alpha-O₂Te, sodium replacing tellurium (NaTe) by DD-RSH-CAM (remark: the host's gap may be too wide) -> ε(+1/-1) − E_v 1.55 eV, E_c − ε(+1/-1) 3.38 eV, ε(-1/-3) − E_v 1.86 eV, E_c − ε(-1/-3) 3.07 eV
Cl on Se's site in free-standing monolayer 1T-SnSe2 by HSE06 (remark: a shallow level, mostly set by the cell's size; depends on the cell's size; such values missed their lab check) -> ε(+1/0) − E_v 1.15 eV, donor ionization energy (+1/0) 0.37 eV, (+1/0) charge transition level relative to the vacuum level -5.42 eV